Calculations on AgAl7 (space group P-1) with EAM (force field) yield a G_VRH of 26.32 GPa, an aggregate Young's modulus Y (VRH) of 71.78 GPa, a Poisson's ratio (Voigt–Reuss–Hill average) of 0.363, a longitudinal sound velocity vl (polycrystalline) of 5.760 km/s, an aggregate shear-wave velocity VS of 2.668 km/s and a Debye temperature from elastic constants of 350.3 K. With r²SCAN, we obtain for D019 WIr3 (remark: doubtful) a density of states N(E) averaged over approximately EF ± 0.2 eV of 0.581 states/eV per atom. Calculations on B3P2Sb (space group P3m1) with HSE yield a calculated band gap of 0.84 eV. With GGA-PBEsol, we obtain for TaTiN (space group P31m) a min. optical phonon freq. at Γ (imag. as negative) of 140.9 1/cm, a basal-plane ρe-ph at room temperature of 70.16 μΩ·cm, a 300 K lattice-scattering resistivity along c of 41.28 μΩ·cm, a λ of 0.365 and a 300 K electron mean free path of 4.552 nm. With optPBE-vdW, we obtain for SnGe7 (space group I-42m) (remark: doubtful: it includes the strain energy of another functional's geometry) an E_form of 0.03 eV per atom. With r²SCAN, we obtain for ScAgTe2 (space group P-421m) a min. optical phonon freq. at Γ (imag. as negative) of 41.60 1/cm, a directionally averaged lattice thermal conductivity κL at room temperature of 1.149 W/m-K, a lattice thermal conductivity perpendicular to the c axis at room temperature of 1.151 W/m-K, a lattice thermal conductivity parallel to c (300 K) of 1.144 W/m-K and a direction-averaged lattice contribution to the thermal conductivity at room temperature with every element isotopically pure of 1.151 W/m-K. With r²SCAN, we obtain for Al5PAs3Sb (space group R3m) a theoretical density of 3.602 g/cm3, a mean nearest-neighbor separation of 2.454 Å, an a-axis length of 4.055 Å, a c-axis lattice parameter of 49.77 Å and an average Al-site bond length (4 nearest neighbors) of 2.487 Å. With GGA-PBEsol, we obtain for Hf2RuN3 (space group I4/mmm) a bulk elastic modulus of 273 GPa.